{"formula": "Ca single atom on defective free-standing graphene with one C vacancy", "xc": "RPBE on r2SCAN+rVV10 geometries", "remark": "not checked against measurements", "cross-layer diffusion barrier starting at the landing site [eV]": 5.90}
{"formula": "single Mo atom on freestanding pristine monolayer MoS₂ in the 1H phase", "xc": "HSE06+rVV10 on r2SCAN+rVV10 geometries", "remark": "not checked against measurements; the saddle is unconfirmed; a trap on the path costs more to leave; assumes that the spin changes freely", "cross-layer diffusion barrier starting at the landing site [eV]": 1.69}
{"formula": "single Mn atom on freestanding pristine monolayer GaSe", "xc": "RPBE on r2SCAN+rVV10 geometries", "remark": "not checked against measurements; a trap on the path costs more to leave", "cross-layer diffusion barrier starting at the landing site [eV]": 0.53}
{"formula": "single Ru atom on freestanding monolayer 1H-MoTe₂ with a V_Mo defect", "xc": "r2SCAN+rVV10", "remark": "not checked against measurements; the atom falls into the opening, which then holds it; a hop in from further out wasn't calculated; leaving the opening costs more", "cross-layer diffusion barrier starting at the landing site [eV]": 0.00}
{"formula": "Na adatom on a free-standing GaSe monolayer containing a single top-layer Se vacancy", "xc": "HSE06+rVV10 on r2SCAN+rVV10 geometries", "remark": "not checked against measurements", "top-to-bottom penetration barrier (E_b) from the as-landed adsorbed state [eV]": 2.99, "through-sheet diffusion barrier from below, starting at the landing site [eV]": 3.06}
{"formula": "single Ti atom on freestanding pristine monolayer WS₂ in the 1H phase", "xc": "HSE06+rVV10 on r2SCAN+rVV10 geometries", "remark": "not checked against measurements; a trap on the path costs more to leave; assumes that the spin changes freely", "cross-layer diffusion barrier starting at the landing site [eV]": 2.72}
{"formula": "Sr single atom on pristine 1T-phase PtS₂ monolayer, free-standing", "xc": "HSE06+rVV10 on r2SCAN+rVV10 geometries", "remark": "not checked against measurements; assumes that the spin changes freely", "cross-layer diffusion barrier starting at the landing site [eV]": 4.21, "through-sheet diffusion barrier from the deepest site [eV]": 4.39}
{"formula": "one Pt atom on free-standing pristine graphene sheet under 4% biaxial tension", "xc": "rev-vdW-DF2 on r2SCAN+rVV10 geometries", "remark": "not checked against measurements", "cross-layer diffusion barrier starting at the landing site [eV]": 6.81}
{"formula": "single Fe atom on freestanding 1T-PtS₂ monolayer with one S vacancy in the top S layer", "xc": "RPBE on r2SCAN+rVV10 geometries", "remark": "not checked against measurements; assumes that the spin changes freely", "top-to-bottom penetration barrier (E_b) from the as-landed adsorbed state [eV]": 1.82, "through-sheet diffusion barrier from below, starting at the landing site [eV]": 1.31}
{"formula": "single Pd atom on freestanding monolayer 1H-MoS₂ with a V_Mo defect", "xc": "HSE06+rVV10 on r2SCAN+rVV10 geometries", "remark": "not checked against measurements; a trap on the path costs more to leave; leaving the opening costs more; this method shows no barrier at that structure", "cross-layer diffusion barrier starting at the landing site [eV]": -0.01}
{"formula": "Ir adatom on freestanding 1H-MoS₂ (monolayer, ε = 6% biaxial tension) with one S vacancy on each side, nearest to each other", "xc": "RPBE on r2SCAN+rVV10 geometries", "remark": "not checked against measurements; assumes that the spin changes freely", "cross-layer diffusion barrier starting at the landing site [eV]": 0.41}
{"formula": "one rhenium atom on free-standing graphene with a six-atom hole (one ring) whose 6 rim atoms are replaced by oxygen", "xc": "RPBE on r2SCAN+rVV10 geometries", "remark": "not checked against measurements", "cross-layer diffusion barrier starting at the landing site [eV]": 0.87}
{"formula": "Pt single atom on pristine 1T-phase PtSe₂ monolayer, free-standing", "xc": "RPBE on r2SCAN+rVV10 geometries", "remark": "not checked against measurements", "cross-layer diffusion barrier starting at the landing site [eV]": 1.54}
{"formula": "one Mo atom on suspended single-layer 1T-TiS₂ with a closest-spaced pair of V_S, one per face", "xc": "rev-vdW-DF2 on r2SCAN+rVV10 geometries", "remark": "not checked against measurements; the empty opening is metastable; a trap on the path costs more to leave; assumes that the spin changes freely", "cross-layer diffusion barrier starting at the landing site [eV]": 1.25}
{"formula": "one Na atom on free-standing pristine monolayer 1T-HfSe2", "xc": "r2SCAN+rVV10", "remark": "not checked against measurements; may not be converged", "cross-layer diffusion barrier starting at the landing site [eV]": 4.58}
{"formula": "one Al adatom on free-standing monolayer h-BN with a four-atom hole (one N and its three neighbours) whose 6 rim atoms are replaced by O", "xc": "HSE06+rVV10 on r2SCAN+rVV10 geometries", "remark": "not checked against measurements", "cross-layer diffusion barrier starting at the landing site [eV]": 0.45}
{"formula": "one Au atom on suspended single-layer 1T-TiS₂ with a closest-spaced pair of V_S, one per face", "xc": "HSE06+rVV10 on r2SCAN+rVV10 geometries", "remark": "not checked against measurements; the empty opening is metastable; leaving the opening costs more", "cross-layer diffusion barrier starting at the landing site [eV]": 1.52}
{"formula": "one Ga atom on free-standing monolayer h-BN with a single N vacancy", "xc": "RPBE on r2SCAN+rVV10 geometries", "remark": "not checked against measurements", "top-to-bottom penetration barrier (E_b) from the as-landed adsorbed state [eV]": 3.49, "through-sheet diffusion barrier from below, starting at the landing site [eV]": 3.50}
{"formula": "lone palladium (Pd) atom on free-standing monolayer h-BN with a six-atom vacancy cluster forming one ring", "xc": "r2SCAN+rVV10", "remark": "not checked against measurements; the atom falls into the opening, which then holds it; leaving the opening costs more", "cross-layer diffusion barrier starting at the landing site [eV]": 0.00}
{"formula": "one Bi atom on free-standing monolayer 1T-TiS2 with two S vacancies, one in each face and as close as they can be", "xc": "RPBE on r2SCAN+rVV10 geometries", "remark": "not checked against measurements; the empty opening is metastable; assumes that the spin changes freely", "cross-layer diffusion barrier starting at the landing site [eV]": 1.56}
{"formula": "Ir adatom on free-standing O-doped 1H-WS₂ monolayer (one upper-face S replaced by O)", "xc": "rev-vdW-DF2 on r2SCAN+rVV10 geometries", "remark": "not checked against measurements", "top-to-bottom penetration barrier (E_b) from the as-landed adsorbed state [eV]": 3.12, "through-sheet diffusion barrier from below, starting at the landing site [eV]": 3.61}
{"formula": "single Au atom on freestanding pristine monolayer MoSe₂ in the 1H phase", "xc": "r2SCAN+rVV10", "remark": "not checked against measurements", "cross-layer diffusion barrier starting at the landing site [eV]": 3.76}
{"formula": "single Nb atom on freestanding pristine monolayer GaS", "xc": "rev-vdW-DF2 on r2SCAN+rVV10 geometries", "remark": "not checked against measurements; the top is a crossing of two electronic states; a trap on the path costs more to leave; the highest hop lies on one face, not in the crossing; this method shows no barrier at that structure", "cross-layer diffusion barrier starting at the landing site [eV]": -0.01}
{"formula": "Na adatom on a free-standing InSe monolayer containing a single top-layer Se vacancy", "xc": "HSE06+rVV10 on r2SCAN+rVV10 geometries", "remark": "not checked against measurements", "top-to-bottom penetration barrier (E_b) from the as-landed adsorbed state [eV]": 2.08, "through-sheet diffusion barrier from below, starting at the landing site [eV]": 2.32}